{"formula": "Zn6Cr", "sg": "I4/mmm", "case": "indium substitutional on zinc (In_Zn) (site 1 of 2), 1 in every 24 substituted", "xc": "LDA", "near-Fermi-level density of states (DOS, window half-width ≈ 0.4 eV) [states/eV per atom]": 0.540, "spin polarisation in the vicinity of the Fermi level [%]": -6.80, "total spin magnetic moment of the cell [Bohr magnetons]": 0.395, "largest atomic spin magnetic moment [Bohr magnetons]": 0.624}
{"formula": "Ti5CN4", "sg": "I4/mmm", "case": "neutral nitrogen-site vacancy (V_N) (site 2 of 2), 50 atoms/cell", "xc": "PBEsol", "near-Fermi-level density of states (DOS, window half-width ≈ 0.4 eV) [states/eV per atom]": 0.377}
{"formula": "Ga3Cu4AgCa2", "sg": "C222", "case": "cadmium substitutional on gallium (Cd_Ga) (5-fold site), 1 in every 9 substituted", "xc": "LDA", "near-Fermi-level density of states (DOS, window half-width ≈ 0.4 eV) [states/eV per atom]": 0.441}
{"formula": "SnRhIrHf", "sg": "I-4m2", "xc": "PBEsol", "remark": "doubtful", "near-Fermi-level density of states (DOS, window half-width ≈ 0.4 eV) [states/eV per atom]": 0.430}
{"formula": "Fe3Se4 (triiron tetraselenide)", "sg": "R-3", "xc": "N12", "remark": "doubtful: the average over energy may be far from the value at the Fermi level itself, and can even change the other way", "near-Fermi-level density of states (DOS, window half-width ≈ 0.4 eV) [states/eV per atom]": 0.715, "spin polarisation in the vicinity of the Fermi level [%]": 0.36}
{"formula": "BaAlGe", "sg": "P63/mmc", "xc": "r2SCAN+SOC", "near-Fermi-level density of states (DOS, window half-width ≈ 0.4 eV) [states/eV per atom]": 0.457}
{"formula": "GaMnGe", "sg": "P4/nmm", "case": "gold substitutional on gallium (Au_Ga), 1 in every 8 substituted", "xc": "TASK", "near-Fermi-level density of states (DOS, window half-width ≈ 0.4 eV) [states/eV per atom]": 0.383, "spin polarisation in the vicinity of the Fermi level [%]": -24.40, "total spin magnetic moment of the cell [Bohr magnetons]": 25.11, "largest atomic spin magnetic moment [Bohr magnetons]": 3.394}
{"formula": "Zn2NbHf", "sg": "P4/mmm", "xc": "PBEsol", "near-Fermi-level density of states (DOS, window half-width ≈ 0.4 eV) [states/eV per atom]": 0.649}
{"formula": "Cu4CaAs2", "sg": "R-3m", "xc": "r2SCAN", "near-Fermi-level density of states (DOS, window half-width ≈ 0.4 eV) [states/eV per atom]": 0.196}
{"formula": "PtBi2Se", "sg": "R-3m", "xc": "HSE06", "near-Fermi-level density of states (DOS, window half-width ≈ 0.4 eV) [states/eV per atom]": 0.418}
{"formula": "Sn3CuAu2", "sg": "P6_322", "xc": "r2SCAN", "near-Fermi-level density of states (DOS, window half-width ≈ 0.4 eV) [states/eV per atom]": 0.337}
{"formula": "CoFeLaB2", "sg": "I-4m2", "xc": "HSE06", "remark": "doubtful: the average over energy may be far from the value at the Fermi level itself, and can even change the other way", "near-Fermi-level density of states (DOS, window half-width ≈ 0.4 eV) [states/eV per atom]": 0.265}
{"formula": "AlIn5", "sg": "Cmmm", "case": "neutral indium-site vacancy (V_In) (site 3 of 3), 36 atoms/cell", "xc": "HSE06", "near-Fermi-level density of states (DOS, window half-width ≈ 0.4 eV) [states/eV per atom]": 0.411}
{"formula": "Co4W2Nb5Ti", "sg": "I4/mmm", "xc": "r2SCAN+rVV10", "near-Fermi-level density of states (DOS, window half-width ≈ 0.4 eV) [states/eV per atom]": 0.684, "spin polarisation in the vicinity of the Fermi level [%]": 41.90, "largest atomic spin magnetic moment [Bohr magnetons]": 1.613}
{"formula": "NbGeTe4", "case": "neutral Te vacancy (next to 2 Nb and 3 Te) in a sheet, 36-atom cell", "xc": "HISS", "remark": "doubtful: the cells may differ in a second way, such as a distortion that only some of them made, so their differences needn't come from the stated change", "near-Fermi-level density of states (DOS, window half-width ≈ 0.4 eV) [states/eV per atom]": 0.295}
{"formula": "BiSnLa6", "sg": "P4/mmm", "case": "indium substitutional on tin (In_Sn), 1 in every 4 substituted", "xc": "HSE06", "near-Fermi-level density of states (DOS, window half-width ≈ 0.4 eV) [states/eV per atom]": 1.040}